First-principles data

According to DFT-r2SCAN, a (010)-oriented surface of NiSb2 in Pnnm (thickness t = 15.9 Å) (remark: doubtful: it includes the strain energy of another functional's geometry) has a surface energy of 0.84 J/m². According to DFT-r2SCAN, a neutral Ga-on-Al antisite (site 1 of 2) in Al5GaN6 in P31m (36-atom cell) has a computed widest gap near the Fermi level of 4.272 eV and a computed gap between filled and empty levels of 4.272 eV. At the DFT-PBE level, Mo3Al in Immm shows a density of states within about 0.2 eV of the Fermi level of 0.742 states/eV per atom and a mean Fermi velocity of 3.836 10⁵ m/s. At the HSE06@PBE level, a 2D form of BN in P-6m2 (3L) shows an electron affinity of 0.87 eV. In experiments on BN (cubic, F-43m), the electron affinity is -0.3 eV. At the DFT-HSE06 level, KMgP in Cmme (under -4.5% of biaxial strain in the (110) plane (on the ordered crystal's own axes)) shows a computed widest gap near the Fermi level of 2.747 eV and a computed gap between filled and empty levels of 2.747 eV. According to DFT-PBEsol, the (111) surface of In in Im-3m (6.4 Å film) has a mean distance to the nearest neighbour of 3.152 Å, a distance between the film's outermost nuclei of 4.912 Å and a shortest distance between two atoms of 3.149 Å. At the rVV10 level, a 2D form of ZnI2 in P42/nmc (3L) shows an electron affinity of 3.86 eV. At the DFT-PBEsol level, a neutral Sn interstitial in SiSn in P1 (24-atom cell, Si-rich) (remark: doubtful) shows a formation energy of 1.34 eV.